Computed values

Q: What does r²SCAN give for an In atom (bonded to 5 O; 3.75 Å from the defect) at an O vacancy (charge 0; the missing O was bonded to 2 Ga and 1 Zn; nearest metals Ga at 2.1 Å, Ga at 2.4 Å, Zn at 2.6 Å, In at 3.6 Å and In at 3.6 Å) in low-density amorphous InGaZnO₄ (4.75 g/cm³) (remark: not checked against measurements; a learned potential made the glass; with the core hole its sign may differ)?
A: The initial-state In 1s binding energy relative to the average for indium in the defect-free film is 0.39 eV and the initial-state ΔBE(In 1s) vs. the same atom without the defect is 0.05 eV.

Task: estimate the r²SCAN result for an In atom (bonded to 6 O; 3.89 Å from the defect) at interstitial H (charge -1; as a hydroxyl; nearest metals In at 2.6 Å, In at 2.6 Å, Zn at 2.7 Å, In at 2.7 Å and In at 2.9 Å) in amorphous ternary oxide containing indium and zinc in a mole ratio of 1 to 1 (remark: not checked against measurements; a learned potential made the glass; it may ionize in a larger cell; metals trap two of the electrons, and in HSE06 such forms are almost never as stable as charge +1; without the cell's charged background, about 0.2 eV higher per unit of positive charge; with the core hole its sign may differ).
Answer: initial-state In 1s binding energy relative to the average for indium in the defect-free film -0.09 eV and initial-state ΔBE(In 1s) vs. the same atom without the defect 0.04 eV

Q: What does r²SCAN give for an In atom (bonded to 5 O; 3.51 Å from the defect) at an O vacancy holding two H (charge +2; as one H on metal and a hydroxyl; the missing O was bonded to 2 In, 1 Ga and 1 Zn; nearest metals Ga at 1.9 Å, Zn at 2.4 Å, In at 2.7 Å, In at 3.0 Å and In at 3.7 Å) in amorphous InGaZnO_x (In/Ga/Zn molar ratio 3/2/1) (remark: not checked against measurements; a learned potential made the glass; without the cell's charged background, about 0.2 eV higher per unit of positive charge; with the core hole its sign may differ)?
A: The initial-state In 1s binding energy relative to the average for indium in the defect-free film is 0.20 eV and the initial-state ΔBE(In 1s) vs. the same atom without the defect is 0.09 eV.

Q: What does r²SCAN give for an In atom (bonded to 5 O; 3.77 Å from the defect) at an O vacancy (charge 0; the missing O was bonded to 3 In and 1 Zn; nearest metals In at 1.7 Å, In at 2.1 Å, Zn at 2.4 Å, In at 2.7 Å and Zn at 3.1 Å) in amorphous InGaZnO_x (In/Ga/Zn molar ratio 4/2/3) (remark: not checked against measurements; a learned potential made the glass; it may ionize in a larger cell; with the core hole its sign may differ)?
A: The initial-state In 1s binding energy relative to the average for indium in the defect-free film is -0.07 eV and the initial-state ΔBE(In 1s) vs. the same atom without the defect is 0.15 eV.

Q: What does r²SCAN give for an In atom (bonded to 6 O; 2.26 Å from the defect) at an O vacancy (charge +2; the missing O was bonded to 3 In and 1 Zn; nearest metals Zn at 1.9 Å, In at 2.3 Å, In at 2.6 Å, In at 2.7 Å and In at 3.2 Å) in amorphous ternary oxide containing indium and zinc in a mole ratio of 2 to 1 (remark: not checked against measurements; a learned potential made the glass; without the cell's charged background, about 0.2 eV higher per unit of positive charge; with the core hole its sign may differ)?
A: The initial-state In 1s binding energy relative to the average for indium in the defect-free film is 0.05 eV and the initial-state ΔBE(In 1s) vs. the same atom without the defect is 0.22 eV.

Q: What does r²SCAN give for an In atom (bonded to 5 O; 3.99 Å from the defect) at an O vacancy holding one H (charge -1; as H on metal; the missing O was bonded to 3 In and 1 Zn; nearest metals In at 2.0 Å, In at 2.1 Å, Zn at 2.3 Å, In at 2.5 Å and Zn at 3.3 Å) in amorphous InGaZnO_x (In/Ga/Zn molar ratio 2/1/1) (remark: not checked against measurements; a learned potential made the glass; it may ionize in a larger cell; metals trap two of the electrons, and in HSE06 such forms are almost never as stable as charge +1; includes a lasting rearrangement of the glass; without the cell's charged background, about 0.2 eV higher per unit of positive charge; with the core hole its sign may differ)?
A: The initial-state In 1s binding energy relative to the average for indium in the defect-free film is 0.04 eV and the initial-state ΔBE(In 1s) vs. the same atom without the defect is -0.03 eV.

Q: What does r²SCAN give for an In atom (with a share of the trapped electrons; neighbours O at 2.13, 2.20, 2.21 and 2.40 Å; nearest metal Ga at 2.66 Å; 1.93 Å from the defect) at an O vacancy (charge 0; the missing O was bonded to 1 In and 2 Ga; nearest metals Ga at 1.4 Å, In at 1.9 Å, Ga at 2.0 Å, In at 3.5 Å and In at 3.6 Å) in amorphous InGaZnO_x (In/Ga/Zn molar ratio 4/1/1) (remark: not checked against measurements; a learned potential made the glass; with the core hole its sign may differ)?
A: The initial-state In 1s binding energy relative to the average for indium in the defect-free film is 0.12 eV and the initial-state ΔBE(In 1s) vs. the same atom without the defect is -0.06 eV.

Q: What does r²SCAN give for an In atom (bonded to 6 O; 2.96 Å from the defect) at interstitial H (charge +1; as a hydroxyl; nearest metals In at 2.6 Å, In at 2.6 Å, In at 3.0 Å, In at 3.1 Å and In at 3.2 Å) in amorphous InGaZnO_x (In/Ga/Zn molar ratio 10/1/1) (remark: not checked against measurements; a learned potential made the glass; includes a lasting rearrangement of the glass; without the cell's charged background, about 0.2 eV higher per unit of positive charge; with the core hole its sign may differ)?
A: The initial-state In 1s binding energy relative to the average for indium in the defect-free film is -0.24 eV and the initial-state ΔBE(In 1s) vs. the same atom without the defect is -0.21 eV.

Q: What does r²SCAN give for an In atom (bonded to 5 O; 3.86 Å from the defect) at interstitial H (charge +1; as a hydroxyl; nearest metals Ga at 2.3 Å, Ga at 2.3 Å, Zn at 2.7 Å, In at 2.8 Å and Zn at 3.0 Å) in amorphous InGaZnO_x (In/Ga/Zn molar ratio 2/1/2) (remark: not checked against measurements; a learned potential made the glass; without the cell's charged background, about 0.2 eV higher per unit of positive charge; with the core hole its sign may differ)?
A: The initial-state In 1s binding energy relative to the average for indium in the defect-free film is 0.19 eV and the initial-state ΔBE(In 1s) vs. the same atom without the defect is -0.08 eV.

Task: estimate the r²SCAN result for an In atom (bonded to 6 O; to 5 O without the defect; 3.91 Å from the defect) at interstitial H (charge -1; as H on metal; nearest metals Ga at 1.6 Å, In at 2.2 Å, Zn at 3.2 Å, Zn at 3.3 Å and Zn at 3.3 Å) in amorphous InGaZnO_x (In/Ga/Zn molar ratio 3/1/2) (remark: not checked against measurements; a learned potential made the glass; usually not the lowest form at this charge; without the cell's charged background, about 0.2 eV higher per unit of positive charge; with the core hole its sign may differ).
Answer: initial-state In 1s binding energy relative to the average for indium in the defect-free film -0.49 eV and initial-state ΔBE(In 1s) vs. the same atom without the defect -0.41 eV

Task: estimate the r²SCAN result for an In atom (bonded to 5 O; 3.21 Å from the defect) at interstitial H (charge +1; as a hydroxyl; nearest metals Ga at 2.4 Å, In at 2.6 Å, In at 2.6 Å, In at 2.9 Å and In at 3.2 Å) in amorphous ternary oxide containing indium and gallium in a mole ratio of 1 to 1 (remark: not checked against measurements; a learned potential made the glass; without the cell's charged background, about 0.2 eV higher per unit of positive charge; with the core hole its sign may differ).
Answer: initial-state In 1s binding energy relative to the average for indium in the defect-free film -0.03 eV and initial-state ΔBE(In 1s) vs. the same atom without the defect 0.19 eV

Task: estimate the r²SCAN result for an In atom (bonded to 6 O; 3.78 Å from the defect) at interstitial H (charge +1; as a hydroxyl; nearest metals Ga at 2.4 Å, In at 2.6 Å, In at 2.7 Å, In at 2.8 Å and In at 3.1 Å) in amorphous InGaZnO_x (In/Ga/Zn molar ratio 2/1/3) (remark: not checked against measurements; a learned potential made the glass; without the cell's charged background, about 0.2 eV higher per unit of positive charge; with the core hole its sign may differ).
Answer: initial-state In 1s binding energy relative to the average for indium in the defect-free film 0.06 eV and initial-state ΔBE(In 1s) vs. the same atom without the defect 0.06 eV

Q: What does r²SCAN give for an In atom (bonded to 6 O; 2.80 Å from the defect) at interstitial H (charge +1; as a hydroxyl; nearest metals In at 2.5 Å, In at 2.6 Å, Ga at 2.6 Å, In at 2.6 Å and In at 2.7 Å) in amorphous ternary oxide containing indium and gallium in a mole ratio of 2 to 1 (remark: not checked against measurements; a learned potential made the glass; without the cell's charged background, about 0.2 eV higher per unit of positive charge; with the core hole its sign may differ)?
A: The initial-state In 1s binding energy relative to the average for indium in the defect-free film is -0.24 eV and the initial-state ΔBE(In 1s) vs. the same atom without the defect is 0.14 eV.

Q: What does r²SCAN give for an In atom (bonded to 3 O and 1 H; to 5 O without the defect; 1.79 Å from the defect) at an O vacancy holding one H (charge +1; as H on metal; the missing O was bonded to 1 In and 2 Zn; nearest metals In at 1.8 Å, Zn at 2.1 Å, Zn at 2.7 Å, In at 3.6 Å and In at 3.6 Å) in amorphous ternary oxide containing indium and zinc in a mole ratio of 5 to 1 (remark: not checked against measurements; a learned potential made the glass; without the cell's charged background, about 0.2 eV higher per unit of positive charge; with the core hole its sign may differ)?
A: The initial-state In 1s binding energy relative to the average for indium in the defect-free film is 0.47 eV and the initial-state ΔBE(In 1s) vs. the same atom without the defect is 0.99 eV.

Task: estimate the r²SCAN result for an In atom (with a share of the trapped electrons; neighbours O at 2.11, 2.11, 2.17 and 2.22 Å; nearest metal In at 3.11 Å; 1.99 Å from the defect) at an O vacancy (charge 0; the missing O was bonded to 4 In; nearest metals In at 2.0 Å, In at 2.0 Å, In at 2.4 Å, In at 2.7 Å and In at 4.0 Å) in amorphous In₂O₃ (a-In₂O₃) (remark: not checked against measurements; a learned potential made the glass; it may ionize in a larger cell; with the core hole its sign may differ).
Answer: initial-state In 1s binding energy relative to the average for indium in the defect-free film 0.38 eV and initial-state ΔBE(In 1s) vs. the same atom without the defect 0.24 eV

Q: What does r²SCAN give for an In atom (bonded to 6 O; 2.48 Å from the defect) at interstitial H (charge +1; as a hydroxyl; nearest metals Ga at 2.4 Å, Ga at 2.5 Å, In at 2.5 Å, Ga at 2.8 Å and Ga at 2.9 Å) in amorphous In-Ga oxide (In:Ga = 1:5) (remark: not checked against measurements; a learned potential made the glass; without the cell's charged background, about 0.2 eV higher per unit of positive charge; with the core hole its sign may differ)?
A: The initial-state In 1s binding energy relative to the average for indium in the defect-free film is -0.25 eV and the initial-state ΔBE(In 1s) vs. the same atom without the defect is 0.33 eV.